{"formula": "m-hafnium(IV) oxide", "case": "W at the Hf position neighboring interstitial H, charge 0, spin 1/2, about C1 symmetry, nucleus: Hf with 7 O at 2.04 to 2.26 Å, 3.34 Å from the atom with the most spin", "xc": "r²SCAN on HSE06 geometries", "site spin magnetisation (Voronoi-cell integration) [electrons]": 0.007}
{"formula": "4H-SiC", "sg": "P63mc", "case": "P on C's site next to P on Si's site, 4H polytype, charge +1, spin 1/2, on the hexagonal site of C and the quasi-cubic site of Si, about Cs symmetry, nucleus: Si with 4 C at 1.87 to 1.91 Å, 3.11 Å from the atom with the most spin, mean of 2 alike", "xc": "PBEsol on HSE06 geometries", "remark": "this charge is never the stable one", "site spin magnetisation (Voronoi-cell integration) [electrons]": 0.014}
{"formula": "HfZrO4 (hafnium zirconate)", "sg": "Pc", "case": "Mn at the Hf position, polar orthorhombic phase, Hf and Zr in alternate (001) planes, charge 0, spin 3/2, about C1 symmetry, nucleus: Zr with 7 O at 2.03 to 2.31 Å, 3.38 Å from the atom with the most spin", "xc": "PBEsol on HSE06 geometries", "site spin magnetisation (Voronoi-cell integration) [electrons]": 0.004}
{"formula": "Si (elemental silicon)", "case": "Pt substitutional neighboring a Se substitutional, charge +1, spin 1/2, about C1 symmetry, nucleus: Se with 3 Si at 2.43 Å and 1 Pt at 2.52 Å, part of the defect, 2.52 Å from the atom with the most spin", "xc": "DD-PBE0 on HSE06 geometries", "remark": "sensitive to the k-mesh", "site spin magnetisation (Voronoi-cell integration) [electrons]": 0.018}
{"formula": "GaAs (gallium monoarsenide)", "case": "B at the Ga position neighboring antisite Ga on the As sublattice, charge +1, spin 1/2, about Cs symmetry, nucleus: Ga with 4 As at 2.45 to 2.48 Å, 6.08 Å from the atom with the most spin, mean of 2 alike", "xc": "DD-PBE0 on HSE06 geometries", "remark": "probably depends on the cell's size", "site spin magnetisation (Voronoi-cell integration) [electrons]": 0.014}